When a (100) slab of InGa₂N₃ in Cmc2₁, #36 is calculated with r²SCAN, the surface energy is 1.75 J/m2.
When a (010) slab of Sc₅GeTe₅ in C2/m, #12 is calculated with r²SCAN+rVV10, the surface energy is 0.54 J/m2.
When the (110) surface of Zr2Sb in I4/mmm is calculated with r²SCAN, the surface energy is 1.38 J/m2.
We ran r²SCAN on a (111) slab of MnSc₂O₄ in Fd3̄m, #227 and found that its surface energy is 1.62 J/m2.
We ran r²SCAN on a (112̄0) slab of As₂TeSe₂ in R3m, #160 and found that its surface energy is 0.27 J/m2.
When a (201) slab of Ca₂AlPN₄ in P2₁/m, #11 is calculated with r²SCAN, the surface energy is 1.28 J/m2.
When a (1̄11) slab of Zr₃TiO₈ in P1, #1 is calculated with r²SCAN, the surface energy is 1.34 J/m2.
When a (311) slab of HfNbFe₄ in F4̄3m, #216 is calculated with r²SCAN, the surface energy is 2.64 J/m2.